* monoclinic Ge$_3$SnSi$_2$N$_8$ [Pm, monoclinic]: DFT (PBEsol) mean distance from Si to its 4 nearest neighbours 1.769 Å, mean distance from Sn to its 4 nearest neighbours 1.986 Å
* Ga3AlN4 [Cm], (010) surface, 4.7 Å film: MACE-MPA-0 (machine-learned potential) surface energy 1.76 J/m²
* Sr2BiNbO6 [I4/m]: LDA (VWN) calculated band gap 2.13 eV
* monoclinic MnSe (manganese monoselenide) [C2/m, monoclinic], Sb at the Se position, under +2% of biaxial strain in the (11-20) plane, 1 in 18: DFT (r2SCAN) (remark: doubtful: it includes the strain energy of another functional's geometry) substitution energy 2.88 eV
* RuCuAl2 [Cmme]: DFT (PBE) volume 13.5 Å³ per atom
* orthorhombic Ge$_2$N$_2$O [Cmc2$_1$, orthorhombic], (010) face, 8.7 Å film: DFT (PBEsol) surface energy 1.62 J/m²
* rhombohedral Sn$_3$Si [R3m, rhombohedral]: DFT (PBE) lattice constant a 4.485 Å, lattice constant c 22.08 Å, density 4.977 g/cm³, mean distance to the nearest neighbour 2.690 Å, shortest distance between two atoms other than H 2.623 Å
* tetragonal LaSn$_2$Pb [P4/mmm, tetragonal]: PET-OMAD-S (machine-learned potential) formation energy -0.51 eV per atom
* trigonal Ti$_2$NbCN$_2$ [P3m1, trigonal]: DFT (PBE) lattice constant a 3.065 Å, lattice constant c 7.513 Å
* InAlO3 [R3c]: DFT (PBEsol) (remark: without LO-TO splitting) highest zone-center phonon 676 cm⁻¹
* trigonal GaAlN$_2$ [P3m1, trigonal], neutral Al monovacancy, 36-atom cell: revPBE+D3 calculated widest gap near the Fermi level 2.408 eV, calculated gap between filled and empty levels 0.207 eV
* tetragonal GaAl$_2$As$_3$ [I$\bar{4}$m2, tetragonal], (100) face, 8.0 Å film: DFT (r2SCAN) ionization energy 5.52 eV
* tetragonal Ca$_2$Pb$_3$Sb$_3$ [P$\bar{4}$m2, tetragonal]: PET-OMat-S (machine-learned potential) formation energy -0.37 eV per atom
* rhombohedral Li$_2$TaNbO$_6$ [R3, rhombohedral], Hf at the Nb position, 1 in 4: DFT (PBEsol) lattice constant a 5.151 Å, lattice constant c 13.86 Å, mean distance from the doped site to its 6 nearest neighbours 2.059 Å, change in volume per atom 1.040 %
* tetragonal KNiFeAs$_2$ [I$\bar{4}$m2, tetragonal], (100) face, 7.6 Å film: DFT (PBE) (remark: doubtful) mean distance to the nearest neighbour 2.507 Å, distance between the film's outermost nuclei 6.944 Å, shortest distance between two atoms 2.189 Å
* orthorhombic Ga$_5$PAs$_2$Sb$_2$ [Imm2, orthorhombic]: DFT (PBE) shear modulus (Hill average) 36.03 GPa, Young's modulus (Hill average) 88.77 GPa, Poisson's ratio (Hill average) 0.232, Vickers hardness (empirical estimate) 5.440 GPa, longitudinal speed of sound in a polycrystal 4.526 km/s, transverse speed of sound in a polycrystal 2.674 km/s
* tetragonal Zn$_5$Se$_4$Te [I$\bar{4}$m2, tetragonal], (100) face, 8.1 Å film: DFT (PBEsol) calculated smallest direct gap 1.595 eV
* SrS (strontium monosulfide), (001) surface slab, about 12 Å thick, with Mg for the outermost Sr: PBE0@PBE calculated smallest direct gap 3.458 eV
* trigonal ZrV$_2$N$_3$ [P$\bar{3}$m1, trigonal], (10$\bar{1}$0) face, 7.8 Å film: DFT (PBEsol) work function 4.39 eV
* RuSeTe [Pmn21], (100) surface, 3.9 Å film: hybrid DFT (HSE06) calculated band gap 0.00 eV
* columbite titanium(IV) oxide, (001) face, 9.8 Å film: DFT (LDA) surface energy 1.49 J/m²; vs expt.: TiO2 (rutile, P42/mnm): mean surface energy = 2.2 J/m² (calorimetry)
* tetragonal CuO (copper monoxide) [P4$_2$/mmc, tetragonal], neutral Cu monovacancy, 32-atom cell: DFT (PBE) density of states within about 0.4 eV of the Fermi level 0.532 states/eV per atom
* RuAs [Pnma], (001) surface, 9.5 Å film: DFT (PBEsol) work function 4.92 eV
* tetragonal ZrTi$_2$N$_3$ [I4/mmm, tetragonal]: DFT (PBE) density of states within about 0.4 eV of the Fermi level 0.415 states/eV per atom
* tetragonal SrLaCuO$_4$ [I4mm, tetragonal], (100) face, 3.8 Å film: DFT (r2SCAN) electron affinity 4.26 eV
* monoclinic PdAuSn$_8$ [C2, monoclinic], In at the Sn position (site 1 of 2), 1 in 24: DFT (PBEsol) lattice constant a 6.506 Å, lattice constant b 11.52 Å, lattice constant c 6.453 Å, mean distance from the doped site to its 4 nearest neighbours 2.937 Å, change in volume per atom -0.153 %
* monoclinic Al$_3$PAs$_2$ [Cc, monoclinic]: DFT (PBEsol) lattice constant a 6.869 Å, lattice constant b 11.90 Å, lattice constant c 6.868 Å
* cubic BaSrTiSnO$_6$ [F$\bar{4}$3m, cubic]: DFT (LDA) formation energy -3.08 eV per atom
* CdTe, (10-10) film, about 12 Å thick, with S for the outermost Te: PBEsol+D3(BJ) ionization energy 5.58 eV
* orthorhombic NiBiP [Pca2$_1$, orthorhombic]: DFT (PBEsol) density 9.293 g/cm³, mean distance to the nearest neighbour 2.378 Å, lattice constant a 6.004 Å, lattice constant b 5.851 Å, lattice constant c 6.076 Å, mean distance from Bi to its 4 nearest neighbours 2.709 Å
* MgMnGe, (001) surface slab, about 13 Å thick, with Cd for the outermost Mg: DFT (LDA) largest spin moment on one atom 1.952 μB
* Hg4CdSeTe4 [R3m], (11-20) surface, 9.1 Å film: r2SCAN+rVV10 ionization energy 5.23 eV